Simulation summary

HSE06-D3//r²SCAN+rVV10 predicts that SiMe3Cl adsorbed on hydroxylated bixbyite In2O3(111), with 3.4 bridging OH per nm² (coverage 0.56 per nm², reacted: split into SiC3H9 (on O) and Cl (on In), 1 Si-Cl bond opened) (remark: not checked against measurements; other products may be lower) has an adsorption energy of the reacted state relative to the gas-phase molecule (negative if exothermic) of -2.15 eV.
rev-vdW-DF2 gives Si$_{2}$H$_{6}$ adsorbed on the bare (110) facet of Mo (coverage 0.89 per nm², reacted: split into 2 × SiH3 (on Mo), 1 Si-Si bond opened) (remark: the same calculation in r2SCAN+rVV10 missed its lab check; other products may be lower) an adsorption energy of the reacted state relative to the gas-phase molecule (negative if exothermic) of -4.54 eV.
vdW-DF2 predicts that SiH3(NiPr2) adsorbed on bare Ta(110) (coverage 0.81 per nm², reacted: split into SiC6H14N (on Ta) and 3 × H (on Ta), 3 Si-H bonds opened) (remark: the same calculation in r2SCAN+rVV10 missed its lab check; other products may be lower) has an adsorption energy of the reacted state relative to the gas-phase molecule (negative if exothermic) of -3.64 eV.
r²SCAN+rVV10 predicts that acetylacetone (enol) adsorbed on Si(110), with one H on each top Si atom (coverage 0.80 per nm², reacted: C5H9O2 (with H from the surface, on Si), 1 C-H bond opened and 1 C-H bond formed) (remark: not checked against measurements; other products may be lower) has an adsorption energy of the reacted state relative to the gas-phase molecule (negative if exothermic) of -1.05 eV.
RPBE-D3//r²SCAN+rVV10 gives CHF$_{3}$ adsorbed at the bare (0001) face of β-Si$_{3}$N$_{4}$ (coverage 0.67 per nm², reacted: split into CHF (on N) and 2 × F (on Si), 2 C-F bonds opened) (remark: not checked against measurements; the surface is metastable, as it has a lower form; other products may be lower) an adsorption energy of the reacted state relative to the gas-phase molecule (negative if exothermic) of -4.69 eV.
vdW-DF2 gives CH$_{3}$ adsorbed on Ru(0001) precovered with 1 ML H in fcc hollows (coverage 0.99 per nm², reacted: CH4 (with H from the surface, unbound)) (remark: not checked against measurements; other products may be lower) an adsorption energy of the reacted state relative to the gas-phase molecule (negative if exothermic) of -2.16 eV.
r²SCAN+rVV10 gives atomic O adsorbed on 4H-SiC(0001), with one OH on each top Si atom (coverage 1.02 per nm², reacted: O2H (with OH from the surface, on Si)) (remark: not checked against measurements; an idealized termination; other products may be lower) an adsorption energy of the reacted state relative to the gas-phase molecule (negative if exothermic) of -1.50 eV.
HSE06-D3//r²SCAN+rVV10 gives Hf(OMe)4 adsorbed on Si0.5Ge0.5(100)-(2×1), with one H on each dimer atom (coverage 0.82 per nm², reacted: its Hf on 1 Ge, 1 of its O on 1 Si, inserted into a surface bond, and in the surface 1 Ge-Si bond opened) (remark: not checked against measurements; one random arrangement of the alloy; counts from the monomer, though the vapour can be largely dimers; other products may be lower) an adsorption energy of the reacted state relative to the gas-phase molecule (negative if exothermic) of -0.64 eV.
RPBE-D3//r²SCAN+rVV10 gives trimethyl(pyrrolidino)silane adsorbed on amorphous SiO2 with 4.1 OH per nm² (coverage 0.69 per nm², reacted: SiC7H18N (with H from the surface, unbound)) (remark: the same calculation in r2SCAN+rVV10 missed its lab check; one small patch, and a learned potential made the glass; the surface is metastable, as it has a lower form; other products may be lower) an adsorption energy of the reacted state relative to the gas-phase molecule (negative if exothermic) of -1.24 eV.
rev-vdW-DF2 predicts that NH$_{2}$ adsorbed on the bare (0001) facet of Ti (coverage 0.84 per nm², reacted: split into NH (on Ti) and H (on Ti), 1 N-H bond opened) (remark: the same calculation in r2SCAN+rVV10 missed its lab check; the program warned about an electronic state; other products may be lower) has an adsorption energy of the reacted state relative to the gas-phase molecule (negative if exothermic) of -6.14 eV.
HSE06-D3//r²SCAN+rVV10 gives Cl2 adsorbed on bare InP(110) (coverage 0.68 per nm², reacted: split into Cl (on In) and Cl (on P), 1 Cl-Cl bond opened) (remark: the same calculation in r2SCAN+rVV10 missed its lab check; other products may be lower) an adsorption energy of the reacted state relative to the gas-phase molecule (negative if exothermic) of -3.42 eV.
RPBE predicts that Si$_{2}$H$_{6}$ on clean C54-TiSi$_{2}$(001) (coverage 0.64 per nm², reacted: split into 2 × SiH3 (on Si and Ti), 1 Si-Si bond opened) (remark: not checked against measurements; the thin slab distorts; the surface is metastable, as it has a lower form; other products may be lower) has an adsorption energy of the reacted state relative to the gas-phase molecule (negative if exothermic) of -1.06 eV.
rev-vdW-DF2 gives Sn(NMe2)4 adsorbed on bare Ir(111) (coverage 0.98 per nm², reacted: split into SnC6H18N3 (on Ir) and C2H6N (on Ir), 1 Sn-N bond opened) (remark: the same calculation in r2SCAN+rVV10 missed its lab check; other products may be lower) an adsorption energy of the reacted state relative to the gas-phase molecule (negative if exothermic) of -4.09 eV.
r²SCAN+rVV10 predicts that DEZ adsorbed on the clean W(110) surface (coverage 0.88 per nm², reacted: split into ZnC2H5 (on W) and C2H5 (on W), 1 Zn-C bond opened) (remark: this method missed its lab check; other products may be lower) has an adsorption energy of the reacted state relative to the gas-phase molecule (negative if exothermic) of -3.15 eV.
HSE06-D3//r²SCAN+rVV10 predicts that adsorbed WF$_{6}$ on a fluorinated wz-ZnO (10$\bar{1}$0) surface carrying 11.9 F atoms per nm² (coverage 0.75 per nm², reacted: split into WF5 (on O and Zn) and F (on Zn), 1 W-F bond opened) (remark: not checked against measurements; the surface is metastable, as it has a lower form; other products may be lower) has an adsorption energy of the reacted state relative to the gas-phase molecule (negative if exothermic) of -0.87 eV.
rev-vdW-DF2//r²SCAN+rVV10 gives HCl adsorbed at the bare (110) facet of GaAs (coverage 0.74 per nm², reacted: split into Cl (on Ga) and H (on As), 1 Cl-H bond opened) (remark: the same calculation in r2SCAN+rVV10 missed its lab check; other products may be lower) an adsorption energy of the reacted state relative to the gas-phase molecule (negative if exothermic) of -0.93 eV.
HSE06-D3//r²SCAN+rVV10 gives the Si$_{2}$Cl$_{6}$/monoclinic ZrO$_{2}$($\bar{1}$11) adsorption system, bare surface (coverage 0.75 per nm², reacted: split into Si2Cl4 (on O and Zr) and 2 × Cl (on Zr), 2 Si-Cl bonds opened) (remark: not checked against measurements; other products may be lower) an adsorption energy of the reacted state relative to the gas-phase molecule (negative if exothermic) of -4.65 eV.
HSE06-D3//r²SCAN+rVV10 gives an atomic H adsorbate on Ge(111) capped with one Cl per top Ge atom (coverage 0.80 per nm², reacted: HCl (with Cl from the surface, unbound)) (remark: not checked against measurements; other products may be lower) an adsorption energy of the reacted state relative to the gas-phase molecule (negative if exothermic) of -1.18 eV.
vdW-DF2 predicts that SiMe3Cl adsorbed on bare TiN(100) (coverage 0.86 per nm², reacted: split into SiC3H9 (on N and Ti) and Cl (on Ti), 1 Si-Cl bond opened) (remark: the same calculation in r2SCAN+rVV10 missed its lab check; other products may be lower) has an adsorption energy of the reacted state relative to the gas-phase molecule (negative if exothermic) of -0.92 eV.
rev-vdW-DF2//r²SCAN+rVV10 gives HCl adsorbed at the bare (100) facet of NiO (coverage 0.73 per nm², reacted: split into Cl (on Ni) and H (on O), 1 Cl-H bond opened) (remark: not checked against measurements; no Hubbard U) an adsorption energy of the reacted state relative to the gas-phase molecule (negative if exothermic) of -1.10 eV.
RPBE-D3//r²SCAN+rVV10 gives hexafluoroacetylacetone (enol) adsorbed on bare β-Ga2O3(010) (coverage 0.73 per nm², reacted: split into C5HO2F6 (on Ga and O) and H (on O), 1 O-H bond opened) (remark: not checked against measurements; the surface is metastable, as it has a lower form; other products may be lower) an adsorption energy of the reacted state relative to the gas-phase molecule (negative if exothermic) of -2.15 eV.
RPBE-D3//r²SCAN+rVV10 predicts that SF$_{4}$ precursor or reactant on a fluorinated monoclinic HfO$_{2}$($\bar{1}$11) surface with 18.3 fluorine atoms per nm² (coverage 0.76 per nm², reacted: split into SF3 (unbound) and F (on Hf), 1 S-F bond opened) (remark: not checked against measurements; the surface is metastable, as it has a lower form; other products may be lower) has an adsorption energy of the reacted state relative to the gas-phase molecule (negative if exothermic) of -0.38 eV.
r²SCAN+rVV10 gives HCl adsorbed on zinc-blende ZnS(110), with one H2S for each top Zn, a third of them split into SH and H (coverage 0.82 per nm², reacted: split into Cl (on Zn) and H (on S), 1 Cl-H bond opened) (remark: not checked against measurements; the surface is metastable, as it has a lower form; other products may be lower) an adsorption energy of the reacted state relative to the gas-phase molecule (negative if exothermic) of -0.56 eV.
r²SCAN+rVV10 predicts that CF$_{2}$ adsorbed at the bare (10$\bar{1}$0) facet of AlN (coverage 1.08 per nm², reacted: split into CF (on Al and N) and F (on Al), 1 C-F bond opened) (remark: not checked against measurements; other products may be lower) has an adsorption energy of the reacted state relative to the gas-phase molecule (negative if exothermic) of -5.14 eV.
vdW-DF2 gives H$_{2}$ adsorbed on the bare (111) facet of Rh (coverage 1.01 per nm², reacted: split into 2 × H (on Rh), 1 H-H bond opened) (remark: the same calculation in r2SCAN+rVV10 missed its lab check; other products may be lower) an adsorption energy of the reacted state relative to the gas-phase molecule (negative if exothermic) of -0.42 eV.
rev-vdW-DF2//r²SCAN+rVV10 gives Mo(C$_{6}$H$_{6}$)$_{2}$ adsorbed at the bare (111) facet of Cu$_{2}$O (coverage 0.81 per nm², reacted: split into MoC6H6O (with O from the surface, on O) and C6H6 (on Cu), 6 Mo-C bonds opened) (remark: not checked against measurements; other products may be lower) an adsorption energy of the reacted state relative to the gas-phase molecule (negative if exothermic) of -2.57 eV.
HSE06-D3//r²SCAN+rVV10 predicts that SiHCl$_{3}$ on the hydroxylated (111) surface of cubic bixbyite Y$_{2}$O$_{3}$, 3.1 bridging OH nm⁻² (coverage 0.52 per nm², reacted: split into SiHCl2 (on O) and Cl (on Y), 1 Si-Cl bond opened) (remark: not checked against measurements; other products may be lower) has an adsorption energy of the reacted state relative to the gas-phase molecule (negative if exothermic) of -3.72 eV.
rev-vdW-DF2//r²SCAN+rVV10 predicts that HF on alpha-Al$_{2}$O$_{3}$(0001) bearing 5.1 singly coordinated OH and 5.1 bridging OH per nm² (coverage 0.73 per nm², reacted: split into F (on Al) and OH2 (with OH from the surface, unbound), 1 F-H bond opened) (remark: not checked against measurements; other products may be lower) has an adsorption energy of the reacted state relative to the gas-phase molecule (negative if exothermic) of -1.36 eV.
rev-vdW-DF2 predicts that SiMe3(OMe) adsorbed on bare RuO2(110) (coverage 0.85 per nm², reacted: split into SiC3H9 (on O) and CH3O (on Ru), 1 Si-O bond opened) (remark: the same calculation in r2SCAN+rVV10 missed its lab check; other products may be lower) has an adsorption energy of the reacted state relative to the gas-phase molecule (negative if exothermic) of -2.18 eV.
ωB97M-V//r²SCAN+rVV10 predicts that acetylacetone (enol) adsorbed on bare hexagonal La2O3(0001) (coverage 0.83 per nm², reacted: split into C5H7O2 (on La) and H (on O), 1 O-H bond opened) (remark: other products may be lower) has an adsorption energy of the reacted state relative to the gas-phase molecule (negative if exothermic) of -2.02 eV.
RPBE-D3//r²SCAN+rVV10 predicts that atomic O adsorbed on diamond(100)-(2×1), with one H on each dimer atom (coverage 0.99 per nm², reacted: OH (with H from the surface, on C)) (remark: not checked against measurements) has an adsorption energy of the reacted state relative to the gas-phase molecule (negative if exothermic) of -4.38 eV and a reactive adsorption energy (against half a free O2 molecule) of -1.49 eV.
HSE06-D3//r²SCAN+rVV10 gives SiF$_{4}$ on the clean rutile TiO$_{2}$(110) surface (coverage 0.87 per nm², reacted: split into SiF3 (on O and Ti) and F (on Ti), 1 Si-F bond opened) (remark: not checked against measurements; depends on the slab's thickness; other products may be lower) an adsorption energy of the reacted state relative to the gas-phase molecule (negative if exothermic) of -1.64 eV.